Simulation summary

crystal	system	functional	remark	result
gaseous B(OH)	name: hydroxoboron	binary-encounter-Bethe (BEB) theory on G0W0 levels//ωB97X-D3(BJ)	this method missed its lab check	peak electron-impact TICS 3.85 Å²
reduced-density amorphous InGaZnO4 (ρ = 5.24 g cm⁻³)	O vacancy holding one H (charge 0; with one electron trapped on metals)	r²SCAN	not checked against measurements; a learned potential made the glass; such forms are almost never the stable ones; some sites may ionize in a larger cell; some sites aren't minima in HSE06; some sites have a separate and much higher structure than the next lower charge's	average overall EPR linewidth (standard deviation) from In, Ga and H hyperfine interactions for 29 sites 335.9 mT; minimum standard deviation of the full EPR spectrum due to In, Ga and H hyperfine coupling among 29 sites 41.6 mT; σ of the entire EPR pattern (In, Ga and H hfs), max of 29 sites 729.7 mT; 1σ dispersion across 29 sites of the root-mean-square width of the complete electron paramagnetic resonance spectrum from In, Ga and H hyperfine couplings 247.8 mT